Task: estimate the HISS result for a slab model of the (100) surface of AgNiO2 (about 10 Å thick (on the ordered crystal's own axes)).
Answer: net spin moment 0.25 μ_B/atom